Computed values

The (201) surface of scandium titanium nitride Sc3TiN4 (#65) was studied in r²SCAN, where its γ_surf equals 1.4 J/m^2.

C15 HfMo2 was studied in r²SCAN, where its net spin moment equals 0.0 μB/atom.

Within r²SCAN, the potassium zinc oxide K2Zn2O3 (#14) is found to have a bulk modulus of 82 GPa.

Within r²SCAN, intermetallic Sc3AgGa2 (#164) is found to have a volume per atom of 19 Å³ per atom.

Within r²SCAN, intermetallic Ti5VRh6 (111) (#123) is found to have a workfunction of 3.8 eV.

Within r²SCAN, PrLu31O32(O2)16 (#8) is found to have a volume per atom of 12 Å³ per atom.

the yttrium cobalt tungsten oxide Y16CoW7O48 (#1) was studied in r2SCAN0, where its enthalpy of formation equals -3.2 eV/atom.

defect chalcopyrite ZnAl2Se4 was studied in r²SCAN, where its enthalpy of formation equals -1.0 eV/atom.

Within HSE, Be2TeSe (#115) is found to have a computed band gap of 2.6 eV.

Within r²SCAN, intermetallic Li2Mg6Al (010) (#69) is found to have a γ_surf of 0.7 J/m^2.

Ti3Co4Ga (R-3m) was studied in r²SCAN, where its enthalpy of formation equals -0.5 eV/atom.

Within r²SCAN, rock-salt MgC is found to have a mass per unit volume of 2.43 g/cc, a cohesive energy (E_coh) of 3.39 eV/atom and a DOS(EF) of 0.395 per eV per atom.

Within r²SCAN, intermetallic YMgAu (21-30) (#189) is found to have a γ_surf of 1.2 J/m^2.

the hafnium selenide Hf3Se4 (#176) was studied in r2SCAN+rVV10, where its enthalpy of formation equals -1.4 eV/atom.

Within r2SCAN+U, Fe4Ti2O9 (Cc) is found to have a mass per unit volume of 4.92 g/cc and a decomposition energy ΔEd (compound minus competing phases) of 27 meV atom⁻¹.

Within r²SCAN, intermetallic Pd4Au3 (#71) (remark: +3.60 eV on another face) is found to have a ΔE_OOH* (r2SCAN) of 3.85 eV.

Within r²SCAN, Ti4GaC2 (Cmcm) is found to have an E_ads(H) − E_ads(N) (r2SCAN) of 1.43 eV.

Co2SbO6 (10-12) (#162) was studied in r2SCAN+rVV10, where its workfunction equals 6.3 eV.

Within r2SCAN+rVV10, MgH2Se2O8 (#14) is found to have an enthalpy of formation of -1.2 eV/atom.

the cadmium zinc selenide CdZn2Se3 (#9) was studied in the study of doping limits (r2SCAN+rVV10, against HSE06's band edges), where its EC − EF at the n-type doping limit equals -0.31 eV and its E_pin(p-type) − E_VBM equals -0.36 eV.

Within r²SCAN, the magnesium oxide MgO (#225) is found to have an electronic contribution to the dielectric constant from r2SCAN of 3.00. Measurements on it find an electronic permittivity of 3.01.

Within r²SCAN, LiScSiO4 (#62) is found to have an electronic contribution to the dielectric constant from r2SCAN of 3.24.

intermetallic Au5Sn7 (#12) was studied in r2SCAN+rVV10, where its volume per atom equals 24 Å³ per atom.

Within HSE06+D3, GeS2 (#166) (no spin) is found to have a computed band gap of 1.1 eV. Experimentally, GeS2 (phase not stated) has a band gap of 3.4 eV.